{"compound": "Si(111), with one OH on each top Si atom", "system": "recoil ejection of H from the surface, primary knock-on atom H, 0.01 Å deeper than the outermost atom, 1 H–O bond to the slab, directed along the normal toward vacuum, 1.15 nm² cell, 0 K", "method": "r2SCAN molecular dynamics", "remark": "this method missed its lab check on differences between elements' cohesive energies", "critical recoil energy [eV]": 5.25, "ratio of the threshold recoil energy Tth to the fixed-atom removal energy E_rem": 1.16}
{"compound": "amorphous HfO2 with 6.7 OH per nm², then modified (OH replaced by Cl: 0.8 per nm²)", "system": "recoil ejection of Cl from the surface, topmost Cl, bonded to 1 surface Hf atom, initial velocity along the outward normal, 1.19 nm² supercell, T = 0 K", "method": "r2SCAN molecular dynamics", "remark": "not checked against measurements; the fragment may still share charge with the slab where its flight was stopped; a learned potential made the glass", "critical recoil energy [eV]": 6.27, "ratio of the threshold recoil energy Tth to the fixed-atom removal energy E_rem": 1.09}
{"compound": "clean Si0.5Ge0.5(100) p(2x2) slab with tilted dimers", "system": "recoil ejection of Si from the surface, kick 50° from the outward normal at a random open azimuth to the Si atom, which has 3 Si-Ge bonds to the surface and lies 0.88 Å below the highest atom, 1.22 nm² cell at 0 K", "method": "r2SCAN molecular dynamics", "remark": "not checked against measurements; it probably has to squeeze past another atom", "critical recoil energy [eV]": 6.93, "ratio of the threshold recoil energy Tth to the fixed-atom removal energy E_rem": 1.17}